Computed values

NbPdGa (I4mm, No. 107) was studied in DFT-r2SCAN, where its mean Bader atomic volume of niobium equals 15.3 Å^3, its mean Bader atomic volume of palladium equals 17.5 Å^3 and its mean Bader atomic volume of gallium equals 13.7 Å^3. Within r2SCAN+rVV10, FrPd2Sb (Pmmn) is found to have a mean Bader atomic volume of francium of 43.2 Å^3, a mean Bader atomic volume of palladium of 23.1 Å^3 and a mean Bader atomic volume of antimony of 28.4 Å^3. Within DFT-r2SCAN, Fe$_{2}$NiCuN (P4/mmm, No. 123) is found to have a mean Bader atomic volume of iron of 10.5 Å^3, a mean Bader atomic volume of nickel of 11.0 Å^3, a mean Bader atomic volume of copper of 13.4 Å^3 and a mean Bader atomic volume of nitrogen of 8.1 Å^3. Within r2SCAN+rVV10, AcUZrS$_{6}$ (P$\bar{3}$1c, No. 163) is found to have a mean Bader atomic volume of actinium of 25.8 Å^3, a mean Bader atomic volume of uranium of 18.2 Å^3, a mean Bader atomic volume of zirconium of 12.5 Å^3 and a mean Bader atomic volume of sulfur of 31.2 Å^3. Ba$_{6}$Pt$_{2}$Se (R3, No. 146) was studied in DFT-r2SCAN, where its mean Bader atomic volume of barium equals 45.1 Å^3, its mean Bader atomic volume of platinum equals 51.0 Å^3 and its mean Bader atomic volume of selenium equals 44.4 Å^3. Within r2SCAN+rVV10, GeHTe (P-1) is found to have a mean Bader atomic volume of germanium of 20.7 Å^3, a mean Bader atomic volume of hydrogen of 9.3 Å^3 and a mean Bader atomic volume of tellurium of 40.8 Å^3. La5Mg3 (P4/mmm) was studied in DFT-r2SCAN, where its mean Bader atomic volume of lanthanum equals 35.1 Å^3 and its mean Bader atomic volume of magnesium equals 30.5 Å^3. ZrIr$_{6}$Al$_{5}$ (Cmmm, No. 65) was studied in DFT-r2SCAN, where its mean Bader atomic volume of zirconium equals 11.0 Å^3, its mean Bader atomic volume of iridium equals 22.8 Å^3 and its mean Bader atomic volume of aluminum equals 4.6 Å^3. Within DFT-r2SCAN, Rb$_{2}$AsF$_{5}$ (Cmcm, No. 63) is found to have a mean Bader atomic volume of rubidium of 24.6 Å^3, a mean Bader atomic volume of arsenic of 14.9 Å^3 and a mean Bader atomic volume of fluorine of 15.3 Å^3. ZrZn$_{3}$ (P6$_{3}$/mmc, No. 194) was studied in DFT-r2SCAN, where its mean Bader atomic volume of zirconium equals 15.1 Å^3 and its mean Bader atomic volume of zinc equals 16.3 Å^3. Y$_{3}$Zr$_{4}$ (P6$_{3}$/m, No. 176) was studied in DFT-r2SCAN, where its mean Bader atomic volume of yttrium equals 22.7 Å^3 and its mean Bader atomic volume of zirconium equals 30.1 Å^3. Within r2SCAN+rVV10, Cs2PbIBrCl2 (I4mm) is found to have a mean Bader atomic volume of cesium of 41.2 Å^3, a mean Bader atomic volume of lead of 23.3 Å^3, a mean Bader atomic volume of iodine of 59.5 Å^3, a mean Bader atomic volume of bromine of 48.8 Å^3 and a mean Bader atomic volume of chlorine of 33.1 Å^3. Within r2SCAN+U, Ag$_{2}$CoGaF$_{7}$ (Imma, No. 74) is found to have a mean Bader atomic volume of silver of 19.6 Å^3, a mean Bader atomic volume of cobalt of 9.0 Å^3, a mean Bader atomic volume of gallium of 6.4 Å^3 and a mean Bader atomic volume of fluorine of 12.9 Å^3. ordered Sr$_{0.5}$Ca$_{0.5}$GaSi (P6$_{3}$/mmc, No. 194) was studied in DFT-r2SCAN, where its mean Bader atomic volume of strontium equals 19.9 Å^3, its mean Bader atomic volume of calcium equals 14.7 Å^3, its mean Bader atomic volume of gallium equals 23.4 Å^3 and its mean Bader atomic volume of silicon equals 27.5 Å^3. Within r2SCAN+rVV10, C6H8FNO2 (P212121) is found to have a mean Bader atomic volume of carbon of 6.9 Å^3, a mean Bader atomic volume of hydrogen of 5.4 Å^3, a mean Bader atomic volume of oxygen of 13.6 Å^3, a mean Bader atomic volume of nitrogen of 14.2 Å^3 and a mean Bader atomic volume of fluorine of 13.8 Å^3. Within DFT-r2SCAN, Rb$_{5}$Tl$_{3}$O (Cmcm, No. 63) is found to have a mean Bader atomic volume of rubidium of 33.5 Å^3, a mean Bader atomic volume of thallium of 49.9 Å^3 and a mean Bader atomic volume of oxygen of 23.6 Å^3. Within DFT-r2SCAN, Sr$_{5}$Ge$_{2}$As (I4/mcm, No. 140) is found to have a mean Bader atomic volume of strontium of 23.0 Å^3, a mean Bader atomic volume of germanium of 41.0 Å^3 and a mean Bader atomic volume of arsenic of 51.1 Å^3. Ni5Ir (Cm) was studied in DFT-r2SCAN, where its mean Bader atomic volume of nickel equals 10.5 Å^3 and its mean Bader atomic volume of iridium equals 15.4 Å^3. Within DFT-r2SCAN, BaAu$_{6}$Zn$_{12}$ (R$\bar{3}$m, No. 166) is found to have a mean Bader atomic volume of barium of 27.7 Å^3, a mean Bader atomic volume of gold of 23.1 Å^3 and a mean Bader atomic volume of zinc of 14.8 Å^3. Nb$_{7}$P$_{4}$ (C2/m, No. 12) was studied in DFT-r2SCAN, where its mean Bader atomic volume of niobium equals 14.6 Å^3 and its mean Bader atomic volume of phosphorus equals 17.7 Å^3. Ag$_{3}$NSeO$_{3}$ (R3c, No. 161) was studied in DFT-r2SCAN, where its mean Bader atomic volume of silver equals 19.5 Å^3, its mean Bader atomic volume of nitrogen equals 12.3 Å^3, its mean Bader atomic volume of selenium equals 8.8 Å^3 and its mean Bader atomic volume of oxygen equals 13.2 Å^3. SrIrO$_{4}$ (Cmc2$_{1}$, No. 36) was studied in DFT-r2SCAN, where its mean Bader atomic volume of strontium equals 16.1 Å^3, its mean Bader atomic volume of iridium equals 10.8 Å^3 and its mean Bader atomic volume of oxygen equals 13.1 Å^3. BaCaPt2Sn4 (Amm2) was studied in DFT-r2SCAN, where its mean Bader atomic volume of barium equals 26.2 Å^3, its mean Bader atomic volume of calcium equals 15.9 Å^3, its mean Bader atomic volume of platinum equals 27.0 Å^3 and its mean Bader atomic volume of tin equals 27.0 Å^3. NaGaSi2O6 (C2/c) was studied in DFT-r2SCAN, where its mean Bader atomic volume of sodium equals 7.8 Å^3, its mean Bader atomic volume of gallium equals 6.9 Å^3, its mean Bader atomic volume of silicon equals 2.7 Å^3 and its mean Bader atomic volume of oxygen equals 14.1 Å^3. Within r2SCAN+rVV10, boron nitride (P6$_{3}$/mmc, No. 194) is found to have a mean Bader atomic volume of boron of 2.0 Å^3 and a mean Bader atomic volume of nitrogen of 17.0 Å^3. Y5SnS5 (C2/m) was studied in r2SCAN+rVV10, where its mean Bader atomic volume of yttrium equals 15.4 Å^3, its mean Bader atomic volume of tin equals 36.9 Å^3 and its mean Bader atomic volume of sulfur equals 31.5 Å^3. Within DFT-r2SCAN, KPbRhO$_{4}$ (Imma, No. 74) is found to have a mean Bader atomic volume of potassium of 19.6 Å^3, a mean Bader atomic volume of lead of 18.1 Å^3, a mean Bader atomic volume of rhodium of 12.2 Å^3 and a mean Bader atomic volume of oxygen of 13.8 Å^3. Ca$_{3}$MnBr$_{2}$Cl$_{6}$ (C2/m, No. 12) was studied in r2SCAN+U+rVV10, where its mean Bader atomic volume of calcium equals 13.3 Å^3, its mean Bader atomic volume of manganese equals 11.7 Å^3, its mean Bader atomic volume of bromine equals 39.6 Å^3 and its mean Bader atomic volume of chlorine equals 32.7 Å^3. Within DFT-r2SCAN, In4GaSn (C2/m) is found to have a mean Bader atomic volume of indium of 26.8 Å^3, a mean Bader atomic volume of gallium of 20.3 Å^3 and a mean Bader atomic volume of tin of 31.5 Å^3. Within DFT-r2SCAN, Hf6MnFe5 (Immm) is found to have a mean Bader atomic volume of hafnium of 13.6 Å^3, a mean Bader atomic volume of manganese of 16.2 Å^3 and a mean Bader atomic volume of iron of 17.1 Å^3. Mg$_{4}$Cu$_{2}$Zn (R$\bar{3}$m, No. 166) was studied in DFT-r2SCAN, where its mean Bader atomic volume of magnesium equals 7.3 Å^3, its mean Bader atomic volume of copper equals 34.3 Å^3 and its mean Bader atomic volume of zinc equals 24.9 Å^3. Within DFT-r2SCAN, SrPd2Sb (R-3m) is found to have a mean Bader atomic volume of strontium of 20.1 Å^3, a mean Bader atomic volume of palladium of 23.4 Å^3 and a mean Bader atomic volume of antimony of 28.7 Å^3.